Calculated properties

With DFT (PBEsol), we obtain for Y2MgCo5Ni4 in R3m a shear modulus of 59 GPa and a Young's modulus of 156 GPa.
Calculations on BaCo2SnN2 in P1, no. 1 with DFT (r2SCAN) (remark: the magnetic order is undecided) yield a largest atomic moment of 2.00 μB, a magnetisation of 0.36 T, a size of the spin polarisation at Fermi level of 10 % and a lead of parallel spins over the best other order of 0.0 meV per magnetic atom.
With r2SCAN+rVV10, we obtain for LiCl in I-43d a density of 1.79 g/cm³, an energy above competing phases of 76 meV/atom and a cohesive energy of 3.52 eV/atom. In experiments on LiCl (Fm-3m), the density is 2.07 g/cm³ (theoretical density) and the cohesive energy is 3.53 eV per atom (heats of formation).
Calculations on Al2SnAs2 in P3m1, no. 156 with r2SCAN+rVV10 yield an energy of formation of -0.45 eV per atom.
With r2SCAN+U, we obtain for NbV2O6 in Pc, no. 7 a largest atomic moment of 1.41 μB, a magnetisation of 0.36 T and a lead of parallel spins over the best other order of 4.8 meV per magnetic atom.
Calculations on CuGe2Sb2 in P-3m1, no. 164 (spin-restricted) with r2SCAN+rVV10 yield a density of 6.28 g/cm³, a cohesive energy of 3.53 eV/atom and a states at Fermi level of 0.173 per eV per atom.
Calculations on Fe3Co4B3 in P63mc with DFT (r2SCAN) yield a bulk modulus of 217 GPa.
With r2SCAN+U+rVV10, we obtain for Fe9O11(OH)4Br in P1, no. 1 (remark: the magnetic order is undecided) a largest atomic moment of 3.97 μB, a magnetisation of 0.17 T and a lead of parallel spins over the best other order of -221 meV per magnetic atom.
Calculations on SrMn2P2 in P-3m1, no. 164 with r2SCAN+rVV10 yield an energy of formation of -0.98 eV per atom.
Calculations on Cr4InGeC2 in P63/mmc, no. 194 with DFT (r2SCAN) yield a volume of 12.8 Å³ per atom.
Calculations on Si3S4 in I-4, no. 82 with r2SCAN+rVV10 yield an energy of formation of -0.60 eV per atom.
Calculations on BeAl2VO6 in P21/c with r2SCAN+U yield a shear modulus of 143 GPa and a Young's modulus of 357 GPa.
With r2SCAN+rVV10, we obtain for an Ag3CuTeS(1 0 -3) slab in P21, no. 4 a surface energy of 0.43 J/m².
With r2SCAN+rVV10, we obtain for NiS in P-3m1, no. 164 a density of 4.70 g/cm³, a cohesive energy of 4.38 eV/atom and a states at Fermi level of 0.829 per eV per atom. Experiment gives NiS (phase not stated) a density of 5.3 g/cm³ and a cohesive energy of 797 kJ/mol (heats of formation).
With DFT (r2SCAN), we obtain for Gd2RuO5 in Pnma, no. 62 a shear modulus of 54 GPa and a Young's modulus of 144 GPa.
Calculations on Y3Ni6N in C2/m with DFT (r2SCAN) yield a volume of 14.9 Å³ per atom.
Calculations on RbNbO3 in Cc, no. 9 with r2SCAN, harmonic yield a lowest optical phonon at Γ (negative if imaginary) by r2SCAN of 29 cm⁻¹, a highest phonon at Γ without the LO shift by r2SCAN of 842 cm⁻¹, a lowest phonon among the waves that double the cell (negative if imaginary) by r2SCAN of 27 cm⁻¹, a most imaginary phonon (negative, or 0 if there is none) by r2SCAN of 0 cm⁻¹, a top of the phonon spectrum by r2SCAN of 853 cm⁻¹ and a mean phonon frequency by r2SCAN of 316 cm⁻¹.
Calculations on RbSrSi2NH6F22 in P1, no. 1 with DFT (r2SCAN) yield a shear modulus of 5 GPa and a Young's modulus of 14 GPa.
With r2SCAN+U, we obtain for Na3CrF5 in Cm, no. 8 a net moment of 0.00 μB per atom.
Calculations on ScFe in P21/m with DFT (r2SCAN) yield an energy of formation of -0.08 eV per atom.
Calculations on MnGeO4 in I41md, no. 109 (transition: Néel) with HSE06 fit to orders yield a Curie-Weiss temperature by the fit to orders in HSE06 of -66 K.
With DFT (r2SCAN), we obtain for LaYCrO6 in P-1, no. 2 a calculated band gap of 2.07 eV.
Calculations on CsLiFe2Se4 in Pma2 with DFT (r2SCAN) yield a largest atomic moment of 3.47 μB, a magnetisation of 0.00 T and a lead of parallel spins over the best other order of -427.7 meV per magnetic atom.
With DFT (r2SCAN), we obtain for Na2La2Sb2O in I4/mmm a net moment of 0.00 μB per atom.
Calculations on ZnSbCl7 in C2/m, no. 12 with r2SCAN+rVV10 yield a volume of 24.9 Å³ per atom.
Calculations on RbN in P-1, no. 2 with DFT (r2SCAN) yield an energy of formation of -0.14 eV per atom.
With DFT (r2SCAN), we obtain for La2Mg3N4 in P63/mmc a density of 4.90 g/cm³, an energy above competing phases of 71 meV/atom and a cohesive energy of 4.69 eV/atom.
Calculations on YScS3 in Pnma, no. 62 with hybrid DFT (HSE06) yield a calculated least direct gap of 2.95 eV and a calculated band gap with spin-orbit coupling of 2.75 eV.
Calculations on Ti2SiS5 in P-1, no. 2 with r2SCAN+rVV10 yield a volume of 19.5 Å³ per atom.
Calculations on KBiRe2O6 in Pmn21 with hybrid DFT (HSE06) yield a calculated least direct gap of 1.73 eV.
Calculations on a FeCo2B(1 0 1) slab in Pnma, no. 62 with DFT (r2SCAN) yield a surface energy of 2.69 J/m².
With DFT (r2SCAN), we obtain for Ga2V4S7 in R3m, no. 160 a largest atomic moment of 2.26 μB, a magnetisation of 0.00 T and a lead of parallel spins over the best other order of -259 meV per magnetic atom.